Simulation summary

compound	case	functional	remark	result
perovskite-type SrZrO3 in which 1 Sr are replaced by La and 1 Sr by K, per 8 formula units	most stable of the arrangements considered, mechanically free, symmetry Pm	r²SCAN+rVV10	not checked against measurements	effective co-ordination number of lanthanum 7.7; largest La displacement magnitude u_max from ideal positions 0.24 angstrom; average bond length dav of K 2.859 angstrom; shortest K bond length 2.650 angstrom; effective co-ordination number of potassium 9.1; largest K displacement magnitude u_max from ideal positions 0.08 angstrom
polar orthorhombic (Pca21) HfO2 with La on 6.25% of the cation sites and compensating vacancies on 1.56% of the O sites	in-plane cell vectors of the polar phase's (111) plane scaled by +1% biaxial strain, own orientation of lowest energy, one special quasi-random Hf30La2O63 cell	r²SCAN+rVV10	-	ECN(La) 6.5; average first-shell bond length of La 2.397 angstrom; ECN(Hf) 6.6; average first-shell bond length of Hf 2.135 angstrom; ECN(O) 3.3; average first-shell bond length of O 2.140 angstrom
tetragonal (P42/nmc) HfO2 with La on 12.5% of the cation sites and compensating vacancies on 3.12% of the O sites, with the dopants filling adjacent cation planes in turn, normal to the polar phase's b axis	stress-free, Hf28La4O62 cell	r²SCAN+rVV10	the tetragonal cell is distorted, and is tetragonal only on average	ECN(La) 7.8; average first-shell bond length of La 2.450 angstrom; ECN(Hf) 6.7; average first-shell bond length of Hf 2.139 angstrom; ECN(O) 3.3; average first-shell bond length of O 2.157 angstrom